compound  symmetry  theory  visible light transmission (VLT) at 10 nm film thickness [%]  LSPR quality factor −ε′/ε″ (λ = 633 nm)  reflectivity at 633 nm [%]  ΔR between polarizations at 633 nm [points]  avg. imaginary dielectric constant from band-to-band transitions (800–2500 nm)  volume-normalized absorption cross-section of a small spherical particle in water, averaged over λ = 700–1350 nm [μm² per μm³]
Ni₂GaS₃  Cc, No. 9  r2SCAN  67  0.00  22  14  15.0  11.5